Calculated properties

Q: What does RPBE give for the RuO2(110)-supported Nb_2 cluster (bare support) (lowest form found, including any reaction with the surface) (remark: the same calculation in r2SCAN+rVV10 missed its lab check; it reacts with the surface, and a lower structure may well be missing; the slab's magnetism may be an artefact)?
A: The binding energy per atom relative to isolated adatoms (positive = bound) is -0.01 eV, the ΔE per atom relative to bulk metal is -2.65 eV and the per-atom atomization energy of the supported cluster, to free atoms and the bare surface is 9.04 eV.

Task: estimate the HSE06+D3(BJ)//r2SCAN+rVV10 result for Nb_6 on ML 1T-HfS2 (lowest form found, unreacted with the surface) (remark: the same calculation in r2SCAN+rVV10 missed its lab check; rests on an intact structure that is metastable against reacting with the surface).
Answer: binding energy per atom relative to isolated adatoms (positive = bound) 0.34 eV, per-atom atomization energy of the supported cluster, to free atoms and the bare surface 5.01 eV and E_4 + E_2 − EN (adsorbed clusters, N the total number of atoms) 1.19 eV

Task: estimate the HSE06+D3(BJ)//r2SCAN+rVV10 result for a 6-atom Ti cluster on monolayer MoS2 (lowest form found, unreacted with the surface) (remark: the same calculation in r2SCAN+rVV10 missed its lab check; the intact adatom is only metastable; rests on an intact structure that is metastable against reacting with the surface).
Answer: binding energy per atom relative to isolated adatoms (positive = bound) 1.02 eV

Q: What does PBEsol give for a 4-atom Mn cluster on TiN(111), with a full layer of F in the places of the next N (lowest form found, unreacted with the surface) (remark: the same calculation in r2SCAN+rVV10 missed its lab check; rests on an intact structure that is metastable against reacting with the surface; an idealized termination)?
A: The binding energy per atom relative to isolated adatoms (positive = bound) is 1.45 eV, the E_detach (one atom to an isolated adatom) is 2.45 eV, the per-atom atomization energy of the supported cluster, to free atoms and the bare surface is 1.56 eV and the E_2 + E_2 − EN (adsorbed clusters, N the total number of atoms) is 3.28 eV.

Task: estimate the PBEsol result for a 5-atom Ir cluster on hydroxylated α-Al2O3(0001), with 15.3 bridging OH per nm² (lowest form found, unreacted with the surface) (remark: the same calculation in r2SCAN+rVV10 missed its lab check; the intact adatom is only metastable).
Answer: binding energy per atom relative to isolated adatoms (positive = bound) 3.15 eV and E_detach (one atom to an isolated adatom) 3.75 eV

Task: estimate the RPBE result for supported Mg_4 cluster on bare β-phase Mo2N(001) (lowest form found, unreacted with the surface) (remark: the same calculation in r2SCAN+rVV10 missed its lab check; a larger cell may hold a lower, longer shape).
Answer: binding energy per atom relative to isolated adatoms (positive = bound) 0.35 eV, E_detach (one atom to an isolated adatom) 0.62 eV, ΔE per atom relative to bulk metal -0.17 eV, per-atom atomization energy of the supported cluster, to free atoms and the bare surface 1.50 eV and E_2 + E_2 − EN (adsorbed clusters, N the total number of atoms) 0.76 eV

Q: What does r2SCAN+rVV10 give for Zn_3 on bare Ge(100)-p(2×2) featuring buckled surface dimers, no passivation (lowest form found, unreacted with the surface) (remark: this method missed its lab check; may include a change of the surface itself)?
A: The binding energy per atom relative to isolated adatoms (positive = bound) is 0.23 eV, the E_detach (one atom to an isolated adatom) is 0.43 eV, the ΔE per atom relative to bulk metal is 0.21 eV and the per-atom atomization energy of the supported cluster, to free atoms and the bare surface is 1.48 eV.

Q: What does rev-vdW-DF2 give for a 5-atom Nb cluster on hydroxylated monoclinic HfO2(-111), with 2.3 terminal OH and 2.3 bridging OH per nm² (lowest form found, unreacted with the surface) (remark: the same calculation in r2SCAN+rVV10 missed its lab check; rests on an intact structure that is metastable against reacting with the surface)?
A: The binding energy per atom relative to isolated adatoms (positive = bound) is 2.23 eV, the E_detach (one atom to an isolated adatom) is 3.06 eV, the ΔE per atom relative to bulk metal is 2.13 eV and the E_3 + E_2 − EN (adsorbed clusters, N the total number of atoms) is 3.48 eV.

Q: What does HSE06+D3(BJ)//r2SCAN+rVV10 give for 4-atom Mg cluster on α-cristobalite SiO2(101) with 4.9 F per 100 Å² (lowest form found, unreacted with the surface) (remark: the same calculation in r2SCAN+rVV10 missed its lab check)?
A: The binding energy per atom relative to isolated adatoms (positive = bound) is 0.22 eV, the per-atom atomization energy of the supported cluster, to free atoms and the bare surface is 0.48 eV and the E_2 + E_2 − EN (adsorbed clusters, N the total number of atoms) is 0.61 eV.

Task: estimate the PBEsol result for In ad-cluster of 4 atoms on Ir(111) (lowest form found, unreacted with the surface) (remark: the same calculation in r2SCAN+rVV10 missed its lab check; a larger cell may hold a lower, longer shape).
Answer: binding energy per atom relative to isolated adatoms (positive = bound) 0.08 eV, E_detach (one atom to an isolated adatom) 0.09 eV, per-atom atomization energy of the supported cluster, to free atoms and the bare surface 3.67 eV and E_2 + E_2 − EN (adsorbed clusters, N the total number of atoms) 0.22 eV

Q: What does HSE06+D3(BJ)//r2SCAN+rVV10 give for a 2-atom Pd cluster on bare rutile TiO2(110) (lowest form found, unreacted with the surface) (remark: the same calculation in r2SCAN+rVV10 missed its lab check; depends on the slab's thickness)?
A: The binding energy per atom relative to isolated adatoms (positive = bound) is 0.23 eV, the E_detach (one atom to an isolated adatom) is 0.45 eV and the per-atom atomization energy of the supported cluster, to free atoms and the bare surface is 1.84 eV.

Task: estimate the r2SCAN+rVV10 result for Re ad-cluster of 2 atoms on Co(0001) (lowest form found, unreacted with the surface) (remark: this method missed its lab check).
Answer: binding energy per atom relative to isolated adatoms (positive = bound) 0.80 eV, E_detach (one atom to an isolated adatom) 1.60 eV, ΔE per atom relative to bulk metal 2.84 eV and per-atom atomization energy of the supported cluster, to free atoms and the bare surface 5.12 eV

Q: What does RPBE give for the TaC(100)-supported Zn_6 cluster (bare support) (lowest form found, unreacted with the surface) (remark: the same calculation in r2SCAN+rVV10 missed its lab check; a larger cell may hold a lower, longer shape)?
A: The binding energy per atom relative to isolated adatoms (positive = bound) is 0.35 eV, the E_detach (one atom to an isolated adatom) is 0.41 eV, the ΔE per atom relative to bulk metal is 0.30 eV, the per-atom atomization energy of the supported cluster, to free atoms and the bare surface is 0.44 eV, the E_4 + E_2 − EN (adsorbed clusters, N the total number of atoms) is 0.51 eV and the E_3 + E_3 − EN (adsorbed clusters, N the total number of atoms) is 0.80 eV.

Q: What does RPBE give for Fe ad-cluster of 3 atoms on Ag(111) (lowest form found, unreacted with the surface) (remark: the same calculation in r2SCAN+rVV10 missed its lab check)?
A: The binding energy per atom relative to isolated adatoms (positive = bound) is 0.78 eV, the E_detach (one atom to an isolated adatom) is 1.48 eV, the ΔE per atom relative to bulk metal is 1.69 eV and the per-atom atomization energy of the supported cluster, to free atoms and the bare surface is 2.58 eV.

Task: estimate the PBEsol result for a 6-atom Re cluster on bare RuAl(110) (lowest form found, unreacted with the surface) (remark: the same calculation in r2SCAN+rVV10 missed its lab check).
Answer: binding energy per atom relative to isolated adatoms (positive = bound) 0.85 eV, E_detach (one atom to an isolated adatom) 1.46 eV, ΔE per atom relative to bulk metal 1.42 eV, per-atom atomization energy of the supported cluster, to free atoms and the bare surface 7.36 eV, E_4 + E_2 − EN (adsorbed clusters, N the total number of atoms) 1.50 eV and E_3 + E_3 − EN (adsorbed clusters, N the total number of atoms) 2.75 eV

Task: estimate the PBEsol result for supported Zn_3 cluster on bare β-phase Si3N4(0001) (lowest form found, unreacted with the surface) (remark: the same calculation in r2SCAN+rVV10 missed its lab check; the intact adatom is only metastable; the surface is metastable, as it has a lower form).
Answer: binding energy per atom relative to isolated adatoms (positive = bound) 0.52 eV and E_detach (one atom to an isolated adatom) 1.69 eV